According to DFT-r2SCAN, NaSr₃Mg₈ (space group R3m) has a mean Na Bader volume of 12.0 Å3, a mean Sr Bader volume of 24.8 Å3 and a mean Mg Bader volume of 35.1 Å3.

According to r2SCAN+rVV10, Al₂Sn₂Se₅ (space group C2/m) has a mean Bader charge on aluminum atoms of 2.21 e, a mean Bader charge on tin atoms of 0.97 e and a mean Bader charge on selenium atoms of -1.27 e.

According to r2SCAN+U, NiCoGeO4 (space group Imma) has a Curie–Weiss temperature of 27 K.

According to DFT-r2SCAN, Li2AgPbF8 (space group Cmmm) has a splitting between the top valence band and the next same-spin band of 0.15 eV.